{"formula": "orthorhombic intermetallic Y2Zn4AlGa3", "sg": "#21", "xc": "DFT-PBEsol", "lowest Γ-point phonon frequency excluding acoustic modes (imaginary reported as negative) [cm^-1]": 57.01}
{"formula": "orthorhombic Ag2Sr2AsPO8", "sg": "#38", "case": "uniaxially strained by +2% along [010], zero transverse strain", "xc": "DFT-HSE06", "theoretical direct band gap [eV]": 4.180}